With vdW-DF2, we obtain for Ir$_2$RhS$_8$ (space group P$\bar{1}$) a density of states within about 0.4 eV of the Fermi level of 0.387 states/eV per atom.